compound; symmetry; method; remark; result
monoclinic Al2Co4La3; C2/m; r2SCAN; -; "per-atom electron population of the occupied La(5d) states 2.3; EF-referenced center of mass of the occupied La 5d partial DOS -1.98 eV; per-atom electron population of the occupied La(4f) states 0.2; EF-referenced center of mass of the occupied La 4f partial DOS -1.43 eV; per-atom electron population of the occupied Co(3d) states 7.8; EF-referenced center of mass of the occupied Co 3d partial DOS -2.21 eV"
monoclinic Np4KO12; C2/m; r2SCAN+U; -; "per-atom electron population of the occupied O(2p) states 4.5; normalized first moment of the occupied O 2p projected density of states about the VBM -2.70 eV"
monoclinic PuAgCs2I6; C2/m; r2SCAN+rVV10; -; m(Pu) 4.91 Bohr magnetons
tetragonal Ga4InPt3Ba2; P-4m2; r2SCAN; -; "EFG tensor eigenvalue Vzz for Ba 2.46 ×10²¹ V/m²; quadrupole asymmetry parameter for barium 0.16; absolute value of the nuclear quadrupole coupling constant of barium 14.0 MHz; highest ν_NQR(Ba) 7.04 MHz; EFG tensor eigenvalue Vzz for In -8.02 ×10²¹ V/m²; quadrupole asymmetry parameter for indium 0.00"
rhombohedral VTlFr2F6; R-3m; r2SCAN+U; -; saturation magnetization 0.12 T
CsCu5Se3; Pmma; r2SCAN; -; "electron effective mass me* along the c direction 0.29 m_0; me*[100] 0.37 m_0; electron effective mass along the b axis 0.83 m_0"
orthorhombic CrLa3Se6; Pnnm; r2SCAN+rVV10; -; "300 K effective density of valence-band states NV 5e+18 per cm³; ΔE to next VB (same spin) 0.10 eV; absolute VBM↑–VBM↓ separation 0.07 eV"
monoclinic MnCoNiSe3; P21/m; r2SCAN+rVV10; metallic, and in good metals electrons carry most of the heat; "B/G ratio 1.57; compressional wave velocity 3.12 km/s; transverse wave speed cT 1.83 km/s; Debye velocity 2.03 km/s; Debye temperature θD 227 K; κ_min 0.53 W/(m K)"
orthorhombic AlBiBa2Se5; Cmc21; r2SCAN with spin–orbit coupling; -; bandgap (r2SCAN, SOC included) 1.59 eV
rhombohedral CuRb3S2; R-3c; r2SCAN+rVV10; -; "hydrostatic pressure coefficient of the energy gap 129 meV/GPa; computed volumetric deformation potential of the energy gap -2.74 eV; computed direct band gap deformation potential ∂Eg,dir/∂ln V -2.74 eV; incompressibility K 21.2 GPa"
tetragonal VTa2B2; P4/mbm; r2SCAN; -; mean atomic volume 12 Å³ per atom
triclinic Zn6Cu3Pt2; P1; r2SCAN; -; "imaginary part of the interband dielectric function at 3 eV 10; imaginary part of the interband dielectric function at 5 eV 6.9"